Calculated properties

1. adsorbed antimony cluster of 4 atoms on single-layer WSe2, before reaction with the surface: r2SCAN+rVV10 (remark: this method missed its lab check) energy of the heaped or upright form less the flat-lying form -1.63 eV
2. a 4-atom Nb cluster on Ru(0001), unreacted with the surface: r2SCAN+rVV10 (remark: this method missed its lab check) energy of the heaped or upright form less the flat-lying form 1.93 eV
3. 4-atom W cluster on hydroxylated α-Al2O3(0001), with 15.3 bridging OH per nm², before reaction with the surface: rev-vdW-DF2 (remark: the same calculation in r2SCAN+rVV10 missed its lab check; may include a change of the surface itself; rests on an intact structure that is metastable against reacting with the surface; the flat form isn't level) energy of the heaped or upright form less the flat-lying form -0.59 eV
4. Rh_5 on 2D hexagonal BN (monolayer), before reaction with the surface: r2SCAN+rVV10 (remark: this method missed its lab check) energy of the heaped or upright form less the flat-lying form -1.79 eV
5. Pt_6/m-HfO2(-111) (clean surface), before reaction with the surface: r2SCAN+rVV10 (remark: this method missed its lab check; rests on an intact structure that is metastable against reacting with the surface; the flat form isn't level) energy of the heaped or upright form less the flat-lying form -0.27 eV
6. cluster of 3 Ir atoms on the bare GaN(10-10) surface, before reaction with the surface: rev-vdW-DF2 (remark: the same calculation in r2SCAN+rVV10 missed its lab check) energy of the heaped or upright form less the flat-lying form 1.25 eV
7. a 5-atom Ru cluster on bare TiN(100), unreacted with the surface: r2SCAN+rVV10 (remark: this method missed its lab check) energy of the heaped or upright form less the flat-lying form -0.86 eV
8. 5-atom tungsten cluster on the bare (001) face of β-Mo2N, before reaction with the surface: GGA-PBEsol (remark: the same calculation in r2SCAN+rVV10 missed its lab check; rests on an intact structure that is metastable against reacting with the surface) energy of the heaped or upright form less the flat-lying form -0.10 eV
9. palladium cluster containing 3 atoms on alpha-cristobalite SiO2(101), single silanol density 4.9 per nm², before reaction with the surface: rev-vdW-DF2 (remark: the same calculation in r2SCAN+rVV10 missed its lab check; rests on an intact structure that is metastable against reacting with the surface; the flat form isn't level) energy of the heaped or upright form less the flat-lying form -0.12 eV
10. cluster of 5 Pt atoms on the bare TaC(100) surface, before reaction with the surface: GGA-PBEsol (remark: the same calculation in r2SCAN+rVV10 missed its lab check; a larger cell may hold a lower, longer shape) energy of the heaped or upright form less the flat-lying form -0.20 eV
11. 4-atom Ru nucleus on a Mo(110) substrate, before reaction with the surface: GGA-PBEsol (remark: the same calculation in r2SCAN+rVV10 missed its lab check) energy of the heaped or upright form less the flat-lying form 2.62 eV
12. a 6-atom Cu cluster on bare α-MoO3(010), unreacted with the surface: rev-vdW-DF2 (remark: the same calculation in r2SCAN+rVV10 missed its lab check; may include a change of the surface itself) energy of the heaped or upright form less the flat-lying form 0.11 eV